Formula & Space group & System & Functional & Remark & Result \\
\hline
ScHf2Zn9 & C2/m & (100) surface, 8.4 Å film & LDA & doubtful: it includes the strain energy of another functional's geometry & surface energy 2.10 J/m² \\
YScN2 & No. 12 & neutral interstitial Sc, 32-atom supercell, elemental reference states & r2SCAN & doubtful & formation energy 5.39 eV \\